First-principles data

DFT (r2SCAN) predicts that CaYAuZn (F-43m) has a dip position in the reflection spectrum of 570 nm and a reflectivity at the dip of 39 %.